DFT results

v2-sregTM predicts that neutral Vac_V in orthorhombic ordered VTa0.5Nb0.5O4 [Immm, #71] (36-atom cell) has a DOS within ~0.4 eV of E_F of 0.270 states/eV per atom, a spin polarization near the Fermi level of 95.43 %, a net magnetic moment of the simulation cell (spin only) of 6.999 μB and a maximum site-projected spin moment of 1.563 μB.
HSEsol gives a neutral Ru vacancy in Nb2MoRu [P4/mmm] (32-atom cell) a DOS within ~0.4 eV of E_F of 0.345 states/eV per atom.
optB88-vdW gives Sc substituting for Hf in Ba2LaHfO6 [C2/m] (1 in 4) a DOS within ~0.4 eV of E_F of 0.944 states/eV per atom.
LDA predicts that Au_Zr in 1T-ZrTe2 (1 in 9) has a DOS within ~0.4 eV of E_F of 0.363 states/eV per atom.
PBEsol gives neutral V_Au (next to 2 Au and 6 Sn) in hexagonal Au2InSn3 [P-6m2, #187] (36-atom cell) a DOS within ~0.4 eV of E_F of 0.460 states/eV per atom.
LDA gives Se substituting for As in Sc4AsSb3 [Cmmm] (1 in 4) a DOS within ~0.4 eV of E_F of 0.234 states/eV per atom.
r2SCAN predicts that trigonal PtAuGa2 [P-3m1, #164] has a DOS within ~0.4 eV of E_F of 0.338 states/eV per atom.
optB86b-vdW gives trigonal Ti2NbRu6Al3 [P-3m1, #164] a DOS within ~0.4 eV of E_F of 0.712 states/eV per atom.
HSE06 predicts that neutral V_Co in rhombohedral CoTeS2 [R-3m, #166] (28-atom cell) has a DOS within ~0.4 eV of E_F of 0.242 states/eV per atom.
LDA gives F_N in hexagonal Ti2AlN [P6_3/mmc, #194] (1 in 8) a DOS within ~0.4 eV of E_F of 0.475 states/eV per atom.
HSE06 predicts that a neutral Sn vacancy (site 3 of 3) in La2Ir3PtSn4 [P-4m2] (30-atom cell) has a DOS within ~0.4 eV of E_F of 0.510 states/eV per atom.
LDA gives P_As in hexagonal ordered Sc5Sb1.5As1.5 [P-62m, #189] (1 in 6) a DOS within ~0.4 eV of E_F of 0.829 states/eV per atom.
r2SCAN gives Al_Ge (site 1 of 13) in monoclinic ordered Sn0.5Ge6.5C [Cm, #8] (1 in 39) a DOS within ~0.4 eV of E_F of 0.108 states/eV per atom.
PBEsol gives rhombohedral La3YZn3Ga [R3m, #160] a DOS within ~0.4 eV of E_F of 0.902 states/eV per atom, a shear modulus (VRH average) of 28.75 GPa, a polycrystalline Young's modulus (Hill) of 73.67 GPa, a maximum phonon frequency at Γ (simulation cell) of 137.0 1/cm, an alloy formation enthalpy from the R-3m parent compounds La4Zn3Ga and Y4Zn3Ga of 13.32 meV/atom and an isotropic Poisson ratio (VRH) of 0.281.
HSE06 predicts that Ti substituting for W (site 3 of 5) in W5GeSi9 [I4mm] (10% Ti) has a DOS within ~0.4 eV of E_F of 0.148 states/eV per atom.
r2SCAN-L predicts that neutral O_i in hexagonal Sr3Ca2Sb3 [P6_3/mcm, #193] (32-atom cell) has a DOS within ~0.4 eV of E_F of 0.218 states/eV per atom.